Computed values

Cs3AuPb2Ge2 (space group Pmmn) by r2SCAN+rVV10 → net moment 0.0 μB per atom
YCo2Ga (space group Pmma) by r2SCAN → net moment 0.0 μB per atom
KRa2IO6 (space group R-3) by r2SCAN → net moment 0.0 μB per atom
Li4EuNbN4 (space group P2/m) by r2SCAN → net moment 0.0 μB per atom
LaCoO2 (space group R-3m) by r2SCAN+U → net moment 0.0 μB per atom
OH2SeCl2 (space group P1) by r2SCAN+rVV10 → net moment 0.0 μB per atom
PbCN2 (space group R3) by r2SCAN+rVV10 → net moment 0.0 μB per atom
LaOsTcO6 (space group P312) by r2SCAN+rVV10 → net moment 0.0 μB per atom